Calculations on the reaction CHNH2* → CNH2* + H* on N/Ti-terminated TiN(100) with harmonic transition-state theory on rev-vdW-DF2 (remark: this method missed its lab check on barriers) yield a base-10 logarithm of the forward reaction rate constant in s⁻¹ at 200 °C of 1.0, a base-10 logarithm of the forward reaction rate constant in s⁻¹ at 300 °C of 3.2, a base-10 logarithm of the forward reaction rate constant in s⁻¹ at 400 °C of 4.8 and a log10 of the backward rate constant in site⁻¹ s⁻¹ at 300 °C and unit coverages of 12.1.
Calculations on the reaction C4H7O2* + H* → C3H8 + CO2* at a full inhibitor layer of butanoic acid (bound by nPrCOOH + OH* → C4H7O2* + H2O; 3.4 per nm²) on amorphous SiO₂ with 4.1 OH/nm² (1.45 nm² cell) with transition-state theory on optB88-vdW//r2SCAN+rVV10 (remark: r2SCAN+rVV10 missed its lab check on layers' densities and losses; a higher saddle may lie on the way; one patch of a glass that a learned potential made; the slab has a lower form; with estimated vibrations) yield an Arrhenius activation energy of the forward reaction at 250 °C of 3.34 eV, a decadic logarithm of the rate constant for the forward step in s⁻¹ at 250 °C of -18.7 and a log10 of the backward rate constant (s⁻¹) at 250 °C of 5.6.